DFT results

PET-OMAD-S (machine-learned potential) predicts that substitutional chlorine on the tellurium site (Cl<sub>Te</sub>) (site 4 of 5) in Mg<sub>2</sub>Zn<sub>3</sub>Te<sub>5</sub> (space group R3m, rhombohedral) (1 in 20) has a substitution energy E<sub>sub</sub> of -0.71 eV. GGA-PBEsol predicts that the (1 0 0) surface of Ga<sub>3</sub>As<sub>2</sub>Sb (space group Imm2, orthorhombic) (6.2 Å film) has a VBM depth below vacuum of 4.86 eV. GGA-PBEsol gives Al substituting for Ge (site 1 of 2) in Ge3Sn3N8 (space group C2) (8.33% Al) a calculated max. energy gap near E<sub>F</sub> of 0.523 eV and a calculated energy gap between occupied and unoccupied states of 0.000 eV. r2SCAN meta-GGA gives the (010) surface of Cs2KRbS6 (space group Cm) (15.3 Å film) a VBM depth below vacuum of 4.63 eV. GGA-PBE gives SnGeSi2O8 (space group P1) a ΔH<sub>f</sub> of -2.13 eV/atom. GGA-PBE predicts that the (11-20) surface of Ta<sub>2</sub>AsP (space group P-6m2, hexagonal) (5.0 Å film) has a work function φ of 4.45 eV. GGA-PBEsol gives the (1 0 0) surface of SnGeSi<sub>4</sub> (space group Imm2, orthorhombic) (8.1 Å film, hydrogen-capped) an electron affinity χ of 3.59 eV. GGA-PBEsol predicts that a neutral copper-on-lithium antisite (Cu<sub>Li</sub>) in LiCuGa<sub>2</sub>S<sub>4</sub> (space group I-42m, tetragonal) (32-atom cell, from the pure elements) has a formation energy of 1.65 eV. GGA-PBE gives ScTaNb<sub>2</sub>Re<sub>2</sub> (space group Imm2, orthorhombic) a ΔH<sub>f</sub> of -0.14 eV/atom. r2SCAN meta-GGA predicts that GeSiO<sub>4</sub> (space group C222<sub>1</sub>, orthorhombic) has a cell volume per atom of 15.3 Å³ per atom. PBE+D3(BJ) gives WMoS<sub>4</sub> (space group Cm, monoclinic) (remark: doubtful) an electron band mass of 0.71 m_0. r2SCAN+D3(BJ) gives the (11-20) surface of MgSnN<sub>2</sub> (space group R3m, rhombohedral) (3.4 Å film) (remark: doubtful: it includes the strain energy of another functional's geometry) a surface energy σ of 1.48 J/m2. SCAN predicts that HfZrAl<sub>6</sub> (space group I4mm, tetragonal) has a DOS within ~0.4 eV of E<sub>F</sub> of 0.261 states/eV per atom. GGA-PBEsol gives the (110) surface of TiTaRu2 (space group Fm-3m) (6.6 Å film) a mean nearest-neighbour distance of 2.620 Å, a z<sub>max</sub> − z<sub>min</sub> of the slab's atomic positions of 4.510 Å and a minimum nearest-neighbour distance of 2.552 Å. MACE-MPA-0 (machine-learned potential) gives Y<sub>2</sub>LaScSi<sub>4</sub>O<sub>14</sub> (space group C2, monoclinic) a bulk elastic modulus of 128 GPa. GGA-PBE gives the (1 1 0) surface of CaF2-type NiSi<sub>2</sub> (5.8 Å film) a surface energy σ of 1.26 J/m2.